HSE06 hybrid DFT gives tetragonal FeCuTeO6 [P42nm] a clamped-ion dielectric permittivity ε(∞) of 7.35, a real part of the refractive index of 2.71, a linear birefringence of 0.259, a R (below Eg) of 0.213 and an optical polarizability of 15.4 Å³ per formula unit.

HSE06 hybrid DFT predicts that tetragonal SnGeVO6 [P42nm] has a clamped-ion dielectric permittivity ε(∞) of 4.92, a real part of the refractive index of 2.22, a linear birefringence of 0.111, a R (below Eg) of 0.143 and an optical polarizability of 12.6 Å³ per formula unit.

r²SCAN+U and HSE06 gives Cs2KMnF6 [I4/mmm] a clamped-ion dielectric permittivity ε(∞) of 2.25, an ionic dielectric constant of 4.63, a real part of the refractive index of 1.50, a linear birefringence of 0.030, a R (below Eg) of 0.040 and an optical polarizability of 12.9 Å³ per formula unit.

HSE06 hybrid DFT predicts that LaVO4 [I41/a] has a clamped-ion dielectric permittivity ε(∞) of 4.22, a real part of the refractive index of 2.05, a linear birefringence of 0.058, a R (below Eg) of 0.119 and an optical polarizability of 9.97 Å³ per formula unit.

r2SCAN meta-GGA gives BiCuO3 [Pnma] a clamped-ion dielectric permittivity ε(∞) of 8.49, an ionic dielectric constant of 7.73, a real part of the refractive index of 2.91, a linear birefringence of 0.499, a R (below Eg) of 0.239 and an optical polarizability of 12.3 Å³ per formula unit.

HSE06 hybrid DFT predicts that cubic BiTlCs2F6 [Fm-3m] has a clamped-ion dielectric permittivity ε(∞) of 2.65, a real part of the refractive index of 1.63, a linear birefringence of 0.000, a R (below Eg) of 0.057 and an optical polarizability of 19.8 Å³ per formula unit.

HSE06 hybrid DFT gives NASICON-type NaSn2P3O12 [R-3] a clamped-ion dielectric permittivity ε(∞) of 2.59, a real part of the refractive index of 1.61, a linear birefringence of 0.005, a R (below Eg) of 0.055 and an optical polarizability of 19.7 Å³ per formula unit.

HSE06 hybrid DFT predicts that triclinic La2SiO7C [P-1] has a clamped-ion dielectric permittivity ε(∞) of 3.29, a real part of the refractive index of 1.81, a linear birefringence of 0.089, a R (below Eg) of 0.084 and an optical polarizability of 14.7 Å³ per formula unit.